We ran r²SCAN+rVV10 on NiY₈Te₄Se₃ (R3̄m) and found that its occupation n_4d per Y atom is 2.2, its occupied Y 4d band center relative to the Fermi level is -2.96 eV, its occupation n_3d per Ni atom is 8.8, its occupied Ni 3d band center relative to the Fermi level is -2.18 eV, its occupation n_5s per Te atom is 1.6 and its occupied Te 5s band center relative to the Fermi level is -12.45 eV.
When Sn₅Ga₂Ca₅ (C2/m) is calculated with r²SCAN, the occupation n_5p per Sn atom is 3.4 and the occupied Sn 5p band center relative to the Fermi level is -2.11 eV.
We ran r²SCAN on SnCoAs (Pmn2₁) and found that its occupation n_4s per As atom is 1.7, its occupied As 4s band center relative to the Fermi level is -10.94 eV, its occupation n_4p per As atom is 3.5 and its occupied As 4p band center relative to the Fermi level is -3.37 eV.
We ran r²SCAN+rVV10 on SrBa₃As₃ (P2₁3) and found that its occupation n_5p per Ba atom is 6.0, its occupied Ba 5p band center relative to the Fermi level is -12.81 eV, its occupation n_4s per As atom is 1.8, its occupied As 4s band center relative to the Fermi level is -8.83 eV, its occupation n_4p per As atom is 4.8 and its occupied As 4p band center relative to the Fermi level is -0.79 eV.